DFT results

- amorphous InGaZnO4 of low density (4.75 g/cm³), nearest metal to an H on metal at an O vacancy holding two H (charge 0): LAK ΔSCF on r2SCAN geometries (remark: not checked against measurements; a learned potential made the glass) site-averaged Ga 2p CLS (6 Ga sites, site BE minus mean Ga BE in the defect-free film) -0.02 eV, Ga 2p XPS binding-energy shift from the element's average in the defect-free film (lowest of 6 sites occupied by Ga) -0.22 eV, Ga 2p chemical shift with respect to the average Ga 2p binding energy in the defect-free film, highest of 6 sites where that atom is gallium 0.29 eV, Ga 2p binding energy shift scatter (1σ, 6 sites where the selected atom is Ga) 0.20 eV, site-averaged In 3d CLS (5 In sites, site BE minus mean In BE in the defect-free film) 0.11 eV, In 3d XPS binding-energy shift from the element's average in the defect-free film (lowest of 5 sites occupied by In) -0.12 eV